At the r2SCAN level, an In atom (with a share of the trapped electrons; neighbours O at 2.17, 2.18, 2.20, 2.37 and 2.37 Å; nearest metal In at 2.86 Å; 2.74 Å from the defect) at interstitial H (charge -1; as a hydroxyl; nearest metals Zn at 2.6 Å, Ga at 2.7 Å, In at 2.7 Å, In at 2.7 Å and Zn at 3.1 Å) in amorphous phase of In-Ga-Zn-O with 2:1:1 cation stoichiometry (remark: such values missed their lab check, which had only other elements; a learned potential made the glass; it may ionize in a larger cell; metals trap two of the electrons, and in HSE06 such forms are almost never as stable as charge +1) shows a quadrupole coupling constant C_Q of ¹¹⁵In of 199 MHz and an asymmetry η_Q of the quadrupole coupling tensor of 0.69.
At the HSE06 on r2SCAN geometries level, an In atom (bonded to 5 O; 3.45 Å from the defect) at interstitial H (charge -1; as a hydroxyl; nearest metals In at 2.6 Å, In at 2.6 Å, In at 2.7 Å, In at 2.8 Å and In at 3.1 Å) in amorphous phase of In-Ga-Zn-O with 10:1:1 cation stoichiometry (remark: such values missed their lab check, which had only other elements; a learned potential made the glass; it may ionize in a larger cell; metals trap two of the electrons, and in HSE06 such forms are almost never as stable as charge +1) shows a quadrupole coupling constant C_Q of ¹¹⁵In of 261 MHz.
At the LAK on r2SCAN geometries level, an In atom (bonded to 4 O; to 5 O without the defect; 2.06 Å from the defect) at an O vacancy (charge +2; the missing O was bonded to 2 In and 1 Zn; nearest metals In at 2.1 Å, Zn at 2.4 Å, In at 3.0 Å, Zn at 3.0 Å and In at 3.2 Å) in a-InZnO (In:Zn = 2:1) (remark: such values missed their lab check, which had only other elements; a learned potential made the glass; includes a lasting rearrangement of the glass) shows a quadrupole coupling constant C_Q of ¹¹⁵In of -299 MHz.
At the LAK on r2SCAN geometries level, an In atom (bonded to 5 O; 2.56 Å from the defect) at an O vacancy (charge 0; the missing O was bonded to 2 In, 1 Ga and 1 Zn; nearest metals Ga at 1.5 Å, In at 2.1 Å, In at 2.6 Å, Zn at 2.9 Å and Zn at 3.0 Å) in amorphous In-Ga-Zn oxide (In:Ga:Zn = 3:2:1) (remark: such values missed their lab check, which had only other elements; a learned potential made the glass; the sign means little, as η is near 1) shows a quadrupole coupling constant C_Q of ¹¹⁵In of -323 MHz.
At the r2SCAN level, an In atom (bonded to 6 O at 2.07 to 2.39 Å) (the lower in coupling of 2 such) in a-InZnO (In:Zn = 5:1) (defect-free, melt-quenched sample 3) (remark: such values missed their lab check, which had only other elements; a learned potential made the glass) shows a quadrupole coupling constant C_Q of ¹¹⁵In of -297 MHz and an asymmetry η_Q of the quadrupole coupling tensor of 0.44.
According to HSE06 on r2SCAN geometries, an In atom (bonded to 5 O; to 6 O without the defect; 2.59 Å from the defect) at an O vacancy with one H 3.6 Å away (charge -1; as H on metal; the missing O was bonded to 3 In and 1 Ga; the metals nearest to the vacant site are Ga at 1.3 Å, In at 1.7 Å, In at 2.6 Å, In at 2.6 Å and In at 3.7 Å) in a-InGaO (In:Ga = 3:1) (remark: such values missed their lab check, which had only other elements; a learned potential made the glass; metals trap two of the electrons, and in HSE06 such forms are almost never as stable as charge +1) has a quadrupole coupling constant C_Q of ¹¹⁵In of -158 MHz.
At the r2SCAN level, an In atom (bonded to 5 O at 2.03 to 2.38 Å) in amorphous phase of In-Ga-Zn-O with 2:3:1 cation stoichiometry (defect-free, melt-quenched sample 4) (remark: such values missed their lab check, which had only other elements; a learned potential made the glass) shows a quadrupole coupling constant C_Q of ¹¹⁵In of -302 MHz and an asymmetry η_Q of the quadrupole coupling tensor of 0.85.
According to HSE06 on r2SCAN geometries, an In atom (bonded to 6 O; 3.07 Å from the defect) at an O vacancy with one H 3.5 Å away (charge -1; as H on metal; the missing O was bonded to 1 In and 2 Ga; the metals nearest to the vacant site are In at 1.5 Å, Ga at 1.7 Å, In at 2.6 Å, Ga at 2.9 Å and Ga at 3.2 Å) in amorphous In-Ga-Zn oxide (In:Ga:Zn = 1:2:1) (remark: such values missed their lab check, which had only other elements; a learned potential made the glass; metals trap two of the electrons, and in HSE06 such forms are almost never as stable as charge +1) has a quadrupole coupling constant C_Q of ¹¹⁵In of 230 MHz.
According to HSE06 on r2SCAN geometries, an In atom (bonded to 6 O; 3.95 Å from the defect) at interstitial H (charge -1; as H on metal; nearest metals Zn at 1.6 Å, In at 1.9 Å, In at 2.3 Å, Zn at 3.0 Å and Zn at 3.5 Å) in amorphous phase of In-Ga-Zn-O with 3:1:1 cation stoichiometry (remark: such values missed their lab check, which had only other elements; a learned potential made the glass; usually not the lowest form at this charge) has a quadrupole coupling constant C_Q of ¹¹⁵In of -138 MHz.
According to HSE06 on r2SCAN geometries, an In atom (bonded to 6 O; 3.79 Å from the defect) at interstitial H (charge -1; as H on metal; nearest metals Zn at 1.7 Å, In at 1.8 Å, Ga at 2.8 Å, In at 3.3 Å and In at 3.4 Å) in amorphous phase of In-Ga-Zn-O with 4:1:1 cation stoichiometry (remark: such values missed their lab check, which had only other elements; a learned potential made the glass; usually not the lowest form at this charge; the sign means little, as η is near 1) has a quadrupole coupling constant C_Q of ¹¹⁵In of -154 MHz.
At the LAK on r2SCAN geometries level, an In atom (with a share of the trapped electrons; neighbours O at 2.10, 2.15, 2.32 and 2.49 Å; nearest metal Zn at 2.54 Å; 1.97 Å from the defect) at an O vacancy with one H 2.2 Å away (charge -1; as H on metal; the missing O was bonded to 2 In and 1 Zn; the metals nearest to the vacant site are Zn at 1.7 Å, In at 2.0 Å, In at 2.4 Å, Zn at 2.9 Å and Ga at 3.5 Å) in amorphous phase of In-Ga-Zn-O with 2:1:2 cation stoichiometry (remark: such values missed their lab check, which had only other elements; a learned potential made the glass; metals trap two of the electrons, and in HSE06 such forms are almost never as stable as charge +1) shows a quadrupole coupling constant C_Q of ¹¹⁵In of -462 MHz and an asymmetry η_Q of the quadrupole coupling tensor of 0.42.
According to LAK on r2SCAN geometries, an In atom (bonded to 6 O; 3.94 Å from the defect) at an O vacancy holding one H (charge +1; as H on metal; the missing O was bonded to 2 Ga; nearest metals Ga at 1.8 Å, Ga at 2.4 Å, Zn at 2.7 Å, Ga at 2.9 Å and Zn at 3.0 Å) in amorphous phase of In-Ga-Zn-O with 1:4:1 cation stoichiometry (remark: such values missed their lab check, which had only other elements; a learned potential made the glass) has a quadrupole coupling constant C_Q of ¹¹⁵In of 257 MHz.
According to LAK on r2SCAN geometries, an In atom (bonded to 6 O; 3.19 Å from the defect) at an O vacancy holding two H (charge +2; as one H on metal and a hydroxyl; the missing O was bonded to 1 In and 2 Ga; nearest metals Ga at 1.9 Å, In at 2.2 Å, Ga at 2.5 Å, Ga at 2.8 Å and Ga at 3.6 Å) in amorphous In-Ga oxide (In:Ga = 1:2) (remark: such values missed their lab check, which had only other elements; a learned potential made the glass) has a quadrupole coupling constant C_Q of ¹¹⁵In of -250 MHz.
According to r2SCAN, an In atom (with a share of the trapped electrons; neighbours O at 2.14, 2.20, 2.20 and 2.25 Å; nearest metal In at 3.13 Å; 1.84 Å from the defect) at an O vacancy (charge 0; the missing O was bonded to 4 In; nearest metals In at 1.8 Å, In at 1.9 Å, In at 2.4 Å, In at 2.5 Å and Ga at 3.5 Å) in a-InGaO (In:Ga = 2:1) (remark: such values missed their lab check, which had only other elements; a learned potential made the glass) has a quadrupole coupling constant C_Q of ¹¹⁵In of 162 MHz and an asymmetry η_Q of the quadrupole coupling tensor of 0.73.
At the HSE06 on r2SCAN geometries level, an In atom (bonded to 5 O; 3.48 Å from the defect) at an O vacancy (charge +2; the missing O was bonded to 4 In; nearest metals In at 2.3 Å, In at 2.5 Å, In at 2.6 Å, Zn at 3.2 Å and In at 3.4 Å) in amorphous phase of In-Ga-Zn-O with 4:2:3 cation stoichiometry (remark: such values missed their lab check, which had only other elements; a learned potential made the glass) shows a quadrupole coupling constant C_Q of ¹¹⁵In of 97 MHz.
According to HSE06 on r2SCAN geometries, an In atom (neighbours O at 2.04, 2.07, 2.08, 2.29 and 2.35 Å; nearest metal Zn at 3.09 Å; 2.56 Å from the defect) at an O vacancy (charge +2; the missing O was bonded to 2 In and 2 Zn; nearest metals In at 2.1 Å, Zn at 2.4 Å, In at 2.6 Å, Zn at 2.8 Å and Zn at 2.8 Å) in amorphous phase of In-Ga-Zn-O with 5:1:3 cation stoichiometry (remark: such values missed their lab check, which had only other elements; a learned potential made the glass; includes a lasting rearrangement of the glass) has a quadrupole coupling constant C_Q of ¹¹⁵In of 270 MHz and an asymmetry η_Q of the quadrupole coupling tensor of 0.56.
At the HSE06 on r2SCAN geometries level, an In atom (with a share of the trapped electrons; neighbours O at 2.12, 2.23, 2.36 and 2.39 Å; nearest metal Zn at 2.63 Å; 1.79 Å from the defect) at an O vacancy with one H 4.1 Å away (charge -1; as H on metal; the missing O was bonded to 2 In and 2 Zn; the metals nearest to the vacant site are Zn at 1.6 Å, In at 1.8 Å, In at 2.5 Å, In at 3.1 Å and Zn at 3.3 Å) in amorphous In-Zn oxide (In:Zn = 1:1) (remark: such values missed their lab check, which had only other elements; a learned potential made the glass; metals trap two of the electrons, and in HSE06 such forms are almost never as stable as charge +1) shows a quadrupole coupling constant C_Q of ¹¹⁵In of -340 MHz and an asymmetry η_Q of the quadrupole coupling tensor of 0.53.
At the r2SCAN level, an In atom (bonded to 6 O at 2.11 to 2.31 Å) in a-InZnO (In:Zn = 1:5) (defect-free, melt-quenched sample 6) (remark: such values missed their lab check, which had only other elements; a learned potential made the glass) shows a quadrupole coupling constant C_Q of ¹¹⁵In of 188 MHz and an asymmetry η_Q of the quadrupole coupling tensor of 0.53.
According to HSE06 on r2SCAN geometries, an In atom (bonded to 5 O; to 6 O without the defect; 2.54 Å from the defect) at an O vacancy (charge 0; the missing O was bonded to 3 In and 1 Zn; nearest metals In at 1.9 Å, Zn at 2.3 Å, In at 2.4 Å, In at 2.5 Å and Zn at 2.8 Å) in amorphous phase of In-Ga-Zn-O with 2:1:3 cation stoichiometry (remark: such values missed their lab check, which had only other elements; a learned potential made the glass; it may ionize in a larger cell) has a quadrupole coupling constant C_Q of ¹¹⁵In of 252 MHz.
At the r2SCAN level, an In atom (bonded to 4 O; to 6 O without the defect; 2.84 Å from the defect) at interstitial H (charge +1; as a hydroxyl; nearest metals Ga at 2.5 Å, Ga at 2.5 Å, In at 2.8 Å, In at 2.8 Å and Ga at 3.2 Å) in amorphous InGaZnO4 (remark: such values missed their lab check, which had only other elements; a learned potential made the glass; includes a lasting rearrangement of the glass) shows a quadrupole coupling constant C_Q of ¹¹⁵In of -431 MHz and an asymmetry η_Q of the quadrupole coupling tensor of 0.24.
At the r2SCAN level, an In atom (bonded to 6 O; 3.99 Å from the defect) at an O vacancy (charge 0; the missing O was bonded to 2 In and 2 Ga; nearest metals Ga at 1.3 Å, In at 1.9 Å, In at 2.2 Å, Ga at 2.6 Å and Ga at 3.6 Å) in a-InGaO (In:Ga = 1:1) (remark: such values missed their lab check, which had only other elements; a learned potential made the glass; the sign means little, as η is near 1) shows a quadrupole coupling constant C_Q of ¹¹⁵In of 249 MHz and an asymmetry η_Q of the quadrupole coupling tensor of 0.90.
At the r2SCAN level, an In atom (bonded to 6 O; 2.90 Å from the defect) at interstitial H (charge -1; as a hydroxyl; nearest metals In at 2.4 Å, In at 2.6 Å, In at 2.6 Å, In at 2.9 Å and In at 2.9 Å) in amorphous In2O3 (remark: such values missed their lab check, which had only other elements; a learned potential made the glass; it may ionize in a larger cell; metals trap two of the electrons, and in HSE06 such forms are almost never as stable as charge +1; includes a lasting rearrangement of the glass) shows a quadrupole coupling constant C_Q of ¹¹⁵In of 276 MHz and an asymmetry η_Q of the quadrupole coupling tensor of 0.31.
At the LAK on r2SCAN geometries level, an In atom (bonded to 6 O; 2.55 Å from the defect) at interstitial H (charge -1; as a hydroxyl; nearest metals In at 2.5 Å, Ga at 2.6 Å, Ga at 2.6 Å, In at 3.0 Å and Ga at 3.2 Å) in a-InGaO (In:Ga = 1:5) (remark: such values missed their lab check, which had only other elements; a learned potential made the glass; metals trap two of the electrons, and in HSE06 such forms are almost never as stable as charge +1) shows a quadrupole coupling constant C_Q of ¹¹⁵In of 176 MHz.
According to LAK on r2SCAN geometries, an In atom (bonded to 6 O; 3.05 Å from the defect) at an O vacancy with one H 3.6 Å away (charge -1; as H on metal; the missing O was bonded to 3 In and 1 Ga; the metals nearest to the vacant site are Zn at 1.5 Å, Ga at 1.6 Å, In at 2.5 Å, Zn at 2.8 Å and Zn at 3.5 Å) in amorphous In-Ga-Zn oxide (In:Ga:Zn = 3:1:2) (remark: such values missed their lab check, which had only other elements; a learned potential made the glass; it may ionize in a larger cell; metals trap two of the electrons, and in HSE06 such forms are almost never as stable as charge +1) has a quadrupole coupling constant C_Q of ¹¹⁵In of 261 MHz.
According to r2SCAN, an In atom (bonded to 5 O at 2.09 to 2.19 Å) in amorphous In-Ga-Zn oxide (In:Ga:Zn = 5:1:6) (defect-free, quenched sample 5) (remark: such values missed their lab check, which had only other elements; a learned potential made the glass) has a quadrupole coupling constant C_Q of ¹¹⁵In of 148 MHz and an asymmetry η_Q of the quadrupole coupling tensor of 0.45.